First-principles data

PBEsol on HSE06 geometries predicts that the model's 12 N atoms bonded to three Ga and one Hf in the GaN in a stack of HfO2 on GaN(0001) (remark: atoms' shifts narrowly missed their lab check; one small model of the interface) has a mean initial-state N 1s binding-energy shift (relative to the mean line inside the GaN) of -0.27 eV, a lowest initial-state N 1s binding-energy shift (relative to the mean line inside the GaN) of -0.52 eV and a highest initial-state N 1s binding-energy shift (relative to the mean line inside the GaN) of -0.04 eV. PBEsol on HSE06 geometries gives the model's 48 N atoms bonded to three Si in the amorphous Si3N4 in a stack of polar-oriented GaN with Si3N4 overlayers (remark: atoms' shifts narrowly missed their lab check; one small model of the interface; includes this model's interface dipole) a mean initial-state N 1s binding-energy shift (relative to the mean line inside the GaN) of -0.67 eV, a lowest initial-state N 1s binding-energy shift (relative to the mean line inside the GaN) of -1.48 eV and a highest initial-state N 1s binding-energy shift (relative to the mean line inside the GaN) of -0.06 eV.